Simulation summary

iridium [Fm-3m, no. 225], unsupported 1.78-nm-thick nanosheet with (111) faces, made, 8 atomic layers thick, [10-1] transport direction, T = 300 K / RPBE on rescaled r2SCAN geometries (remark: not checked against measurements) / Sharvin conductance per unit width: 39.2 G₀/nm / G_ballistic/A: 1.69 ×10¹⁵ S/m² / area-normalized ballistic conductance relative to bulk: 0.849 / bulk-normalized conductivity (CRTA, same τ as bulk): 0.711
intermetallic PtAl [P2₁3, no. 198], unsupported 0.56-nm-thick nanosheet with (111) faces, made, Pt-terminated upper face with the next Al layer 0.87 Å below the cut, dissimilar lower face, 8 atomic layers, I ∥ [10-1] at 300 K / PBEsol on rescaled r2SCAN geometries (remark: not checked against measurements) / conductance per unit width in the ballistic limit (Fermi energy shifted by -0.2 eV): 3.44 G₀/nm / conductance per unit width in the ballistic limit (Fermi energy shifted by -0.1 eV): 3.74 G₀/nm / conductance per unit width in the ballistic limit (Fermi energy shifted by +0.1 eV): 2.43 G₀/nm / conductance per unit width in the ballistic limit (Fermi energy shifted by +0.2 eV): 2.54 G₀/nm
Al3Sc [Pm-3m], free-standing 1.84 nm thick (100) film, 9 atomic layers, both faces Al-terminated, 300 K, current along [010] / PBEsol on rescaled r2SCAN geometries (remark: not checked against measurements) / Sharvin conductance per unit width: 11.5 G₀/nm / G_ballistic/A: 0.487 ×10¹⁵ S/m² / area-normalized ballistic conductance relative to bulk: 0.834 / bulk-normalized conductivity (CRTA, same τ as bulk): 0.865
nickel monoaluminide [Pm-3m, no. 221], unsupported 0.4-nm-thick nanosheet with (110) faces, made, 2 atomic layers thick, [001] transport direction, T = 300 K / RPBE on rescaled r2SCAN geometries (remark: not checked against measurements) / Sharvin conductance per unit width: 6.57 G₀/nm / G_ballistic/A: 1.23 ×10¹⁵ S/m² / area-normalized ballistic conductance relative to bulk: 1.28 / bulk-normalized conductivity (CRTA, same τ as bulk): 0.819
titanium monoaluminide [P4/mmm, no. 123], unsupported 0.42-nm-thick nanosheet with (110) faces, made, indices of the four-atom cell, 3 atomic layers, both faces Al-terminated, 300 K, current along [1-10] / DFT-r2SCAN (remark: not checked against measurements) / conductance per unit width in the ballistic limit (Fermi energy shifted by -0.2 eV): 4.95 G₀/nm / conductance per unit width in the ballistic limit (Fermi energy shifted by -0.1 eV): 4.08 G₀/nm / conductance per unit width in the ballistic limit (Fermi energy shifted by +0.1 eV): 3.85 G₀/nm / conductance per unit width in the ballistic limit (Fermi energy shifted by +0.2 eV): 3.77 G₀/nm
elemental tantalum [Im-3m, no. 229], unsupported 1.81-nm-thick nanosheet with (111) faces, made, 19 atomic layers thick, [1-21] transport direction, T = 300 K / PBEsol on rescaled r2SCAN geometries (remark: not checked against measurements; functionals differ widely on its moments) / Sharvin conductance per unit width: 16.8 G₀/nm / G_ballistic/A: 0.724 ×10¹⁵ S/m² / area-normalized ballistic conductance relative to bulk: 0.401 / bulk-normalized conductivity (CRTA, same τ as bulk): 0.159
molybdenum monophosphide [P-6m2, no. 187], unsupported 1.75-nm-thick nanosheet with (0001) faces, made, 11 atomic layers, Mo-terminated on both sides, ordered F adlayer of 5.5 atoms/nm² on the top surface, T = 300 K, transport along [1-100] / PBEsol on rescaled r2SCAN geometries (remark: not checked against measurements) / Sharvin conductance per unit width: 13.9 G₀/nm / G_ballistic/A: 0.618 ×10¹⁵ S/m² / area-normalized ballistic conductance relative to bulk: 0.997 / bulk-normalized conductivity (CRTA, same τ as bulk): 0.594 / ballistic conductance relative to the clean film along the same crystal direction: 0.977
elemental rhodium [Fm-3m, no. 225], unsupported 0.66-nm-thick nanosheet with (111) faces, made, 3 layers of atoms, upper face decorated with ordered chlorine adatoms (8 nm⁻²), J ∥ [10-1], T = 300 K / DFT-r2SCAN (remark: not checked against measurements; the adsorbed atoms are so close that they probably repel and overlap) / Sharvin conductance per unit width: 13.3 G₀/nm / G_ballistic/A: 1.56 ×10¹⁵ S/m² / area-normalized ballistic conductance relative to bulk: 0.676 / bulk-normalized conductivity (CRTA, same τ as bulk): 0.441 / ballistic conductance relative to the clean film along the same crystal direction: 0.752
columbium [Im-3m, no. 229], unsupported 3.05-nm-thick nanosheet with (110) faces, made, 13 atomic layers thick, [1-1-1] transport direction, T = 300 K / RPBE on rescaled r2SCAN geometries (remark: not checked against measurements) / Sharvin conductance per unit width: 58.2 G₀/nm / G_ballistic/A: 1.47 ×10¹⁵ S/m² / area-normalized ballistic conductance relative to bulk: 0.799 / bulk-normalized conductivity (CRTA, same τ as bulk): 0.666
elemental ruthenium [P6₃/mmc, no. 194], unsupported 0.41-nm-thick nanosheet with (11-20) faces, made, 3 atomic layers thick, [1-100] transport direction, T = 300 K / RPBE on rescaled r2SCAN geometries (remark: not checked against measurements; functionals differ widely on its moments) / Sharvin conductance per unit width: 5.43 G₀/nm / G_ballistic/A: 1.03 ×10¹⁵ S/m² / area-normalized ballistic conductance relative to bulk: 0.742 / bulk-normalized conductivity (CRTA, same τ as bulk): 0.361
W [Im-3m], free-standing 0.22 nm thick (110) film, 1 atomic layer, 300 K, current along [1-1-1] / RPBE on rescaled r2SCAN geometries (remark: not checked against measurements) / conductance per unit width in the ballistic limit (Fermi energy shifted by -0.2 eV): 8.99 G₀/nm / conductance per unit width in the ballistic limit (Fermi energy shifted by -0.1 eV): 9.22 G₀/nm / conductance per unit width in the ballistic limit (Fermi energy shifted by +0.1 eV): 9.16 G₀/nm / conductance per unit width in the ballistic limit (Fermi energy shifted by +0.2 eV): 9.26 G₀/nm
rhodium aluminide [Pm-3m, no. 221], unsupported 3.01-nm-thick nanosheet with (111) faces, made, 35 atomic layers, Al-terminated on both sides, T = 300 K, transport along [1-21] / PBEsol on rescaled r2SCAN geometries (remark: not checked against measurements) / Sharvin conductance per unit width: 14.7 G₀/nm / G_ballistic/A: 0.378 ×10¹⁵ S/m² / area-normalized ballistic conductance relative to bulk: 0.865 / bulk-normalized conductivity (CRTA, same τ as bulk): 0.673
IrAl [Pm-3m], free-standing 1.05 nm thick (100) film, 7 atomic layers, both faces Al-terminated, 300 K, current along [011] / DFT-r2SCAN (remark: not checked against measurements; magnetic here, unlike the bulk, perhaps spuriously) / Sharvin conductance per unit width: 5.46 G₀/nm / G_ballistic/A: 0.404 ×10¹⁵ S/m² / area-normalized ballistic conductance relative to bulk: 1.32 / bulk-normalized conductivity (CRTA, same τ as bulk): 1.15 / percentage of ballistic conductance carried by majority-spin electrons: 74 %
titanium(III) nitride [Fm-3m, no. 225], unsupported 1.48-nm-thick nanosheet with (100) faces, made, 7 atomic layers thick, [001] transport direction, T = 300 K / DFT-r2SCAN (remark: not checked against measurements) / conductance per unit width in the ballistic limit (Fermi energy shifted by -0.2 eV): 19.8 G₀/nm / conductance per unit width in the ballistic limit (Fermi energy shifted by -0.1 eV): 20.9 G₀/nm / conductance per unit width in the ballistic limit (Fermi energy shifted by +0.1 eV): 23.6 G₀/nm / conductance per unit width in the ballistic limit (Fermi energy shifted by +0.2 eV): 24.7 G₀/nm
nickel disilicide [Fm-3m, no. 225], unsupported 0.62-nm-thick nanosheet with (111) faces, made, 6-atomic-layer slab, both surfaces Si-terminated, unrelaxed spacing of 0.78 Å to the subsurface Ni layer, ordered Cl adlayer (8 atoms/nm²) on the top surface, T = 300 K, transport along [1-21] / DFT-r2SCAN (remark: not checked against measurements) / conductance per unit width in the ballistic limit (Fermi energy shifted by -0.2 eV): 7.16 G₀/nm / conductance per unit width in the ballistic limit (Fermi energy shifted by -0.1 eV): 7.08 G₀/nm / conductance per unit width in the ballistic limit (Fermi energy shifted by +0.1 eV): 3.74 G₀/nm / conductance per unit width in the ballistic limit (Fermi energy shifted by +0.2 eV): 3.39 G₀/nm
copper [Fm-3m, no. 225], unsupported 1.07-nm-thick nanosheet with (100) faces, made, 6 layers of atoms, upper face decorated with ordered hydrogen adatoms (7.8 nm⁻²), J ∥ [001], T = 300 K / RPBE on rescaled r2SCAN geometries (remark: not checked against measurements) / Sharvin conductance per unit width: 9.43 G₀/nm / G_ballistic/A: 0.663 ×10¹⁵ S/m² / area-normalized ballistic conductance relative to bulk: 0.631 / bulk-normalized conductivity (CRTA, same τ as bulk): 0.443 / ballistic conductance relative to the clean film along the same crystal direction: 0.675
gold [Fm-3m, no. 225], unsupported 1.91-nm-thick nanosheet with (111) faces, made, 8 atomic layers thick, [10-1] transport direction, T = 300 K / RPBE on rescaled r2SCAN geometries (remark: not checked against measurements) / conductance per unit width in the ballistic limit (Fermi energy shifted by -0.2 eV): 21.3 G₀/nm / conductance per unit width in the ballistic limit (Fermi energy shifted by -0.1 eV): 21.5 G₀/nm / conductance per unit width in the ballistic limit (Fermi energy shifted by +0.1 eV): 22.2 G₀/nm / conductance per unit width in the ballistic limit (Fermi energy shifted by +0.2 eV): 22.5 G₀/nm
nickel monosilicide [Pnma, no. 62], unsupported 0.83-nm-thick nanosheet with (010) faces, made, 5 atomic layers thick, [100] transport direction, T = 300 K / RPBE on rescaled r2SCAN geometries (remark: not checked against measurements) / conductance per unit width in the ballistic limit (Fermi energy shifted by -0.2 eV): 6.36 G₀/nm / conductance per unit width in the ballistic limit (Fermi energy shifted by -0.1 eV): 5.34 G₀/nm / conductance per unit width in the ballistic limit (Fermi energy shifted by +0.1 eV): 6.03 G₀/nm / conductance per unit width in the ballistic limit (Fermi energy shifted by +0.2 eV): 6.48 G₀/nm
TiSi2 [Fddd], free-standing 1.7 nm thick (001) film, with a the shortest axis and c the longest, 8 atomic layers, with 5.1 N atoms/nm² adsorbed in an ordered layer on the top face, 300 K, current along [1-10] / PBEsol on rescaled r2SCAN geometries (remark: not checked against measurements; functionals differ widely on its moments) / Sharvin conductance per unit width: 9.69 G₀/nm / G_ballistic/A: 0.442 ×10¹⁵ S/m² / area-normalized ballistic conductance relative to bulk: 0.708 / bulk-normalized conductivity (CRTA, same τ as bulk): 0.439 / ballistic conductance relative to the clean film along the same crystal direction: 0.947
ruthenium monoaluminide [Pm-3m, no. 221], unsupported 1.9-nm-thick nanosheet with (110) faces, made, 9 layers of atoms, upper face decorated with ordered fluorine adatoms (7.9 nm⁻²), J ∥ [1-10], T = 300 K / RPBE on rescaled r2SCAN geometries (remark: not checked against measurements) / Sharvin conductance per unit width: 20.2 G₀/nm / G_ballistic/A: 0.814 ×10¹⁵ S/m² / area-normalized ballistic conductance relative to bulk: 0.613 / bulk-normalized conductivity (CRTA, same τ as bulk): 0.451
cobalt monosilicide [P2₁3, no. 198], unsupported 0.44-nm-thick nanosheet with (100) faces, made, slab of 8 atomic layers ending in Co/Si on each side, both truncated 0.87 Å above the next Co/Si plane, 300 K, current flow along the in-plane <100> axis of higher conductance / RPBE on rescaled r2SCAN geometries (remark: not checked against measurements; the relaxation wasn't fully converged; functionals differ widely on its moments; a lower magnetic state may have been missed) / Sharvin conductance per unit width: 2.08 G₀/nm / G_ballistic/A: 0.362 ×10¹⁵ S/m² / area-normalized ballistic conductance relative to bulk: 4.80 / bulk-normalized conductivity (CRTA, same τ as bulk): 5.75
dipalladium silicide [P-62m, no. 189], unsupported 0.56-nm-thick nanosheet with (10-10) faces, made, slab of 7 atomic planes cleaved to leave Pd 0.34 Å above the underlying Si plane on each face, conduction along [0001] at 300 K / RPBE on rescaled r2SCAN geometries (remark: not checked against measurements) / conductance per unit width in the ballistic limit (Fermi energy shifted by -0.2 eV): 3.19 G₀/nm / conductance per unit width in the ballistic limit (Fermi energy shifted by -0.1 eV): 3.09 G₀/nm / conductance per unit width in the ballistic limit (Fermi energy shifted by +0.1 eV): 2.14 G₀/nm / conductance per unit width in the ballistic limit (Fermi energy shifted by +0.2 eV): 2.33 G₀/nm
CuAl2 [I4/mcm], free-standing 1.84 nm thick (110) film, 17 atomic layers, both faces Al-terminated and cut 1.35 Å above the next Al layer, with 4.9 N atoms/nm² adsorbed in an ordered layer on the top face, 300 K, current along [1-1-1] / RPBE on rescaled r2SCAN geometries (remark: not checked against measurements) / conductance per unit width in the ballistic limit (Fermi energy shifted by -0.2 eV): 14.3 G₀/nm / conductance per unit width in the ballistic limit (Fermi energy shifted by -0.1 eV): 14.0 G₀/nm / conductance per unit width in the ballistic limit (Fermi energy shifted by +0.1 eV): 13.6 G₀/nm / conductance per unit width in the ballistic limit (Fermi energy shifted by +0.2 eV): 13.2 G₀/nm
iridium monosilicide [Pnma, no. 62], unsupported 1.11-nm-thick nanosheet with (100) faces, made, slab of 12 atomic planes cleaved to leave Si 1.00 Å above the underlying Ir plane on each face, conduction along [001] at 300 K / PBEsol on rescaled r2SCAN geometries (remark: not checked against measurements) / conductance per unit width in the ballistic limit (Fermi energy shifted by -0.2 eV): 7.45 G₀/nm / conductance per unit width in the ballistic limit (Fermi energy shifted by -0.1 eV): 7.57 G₀/nm / conductance per unit width in the ballistic limit (Fermi energy shifted by +0.1 eV): 9.15 G₀/nm / conductance per unit width in the ballistic limit (Fermi energy shifted by +0.2 eV): 8.28 G₀/nm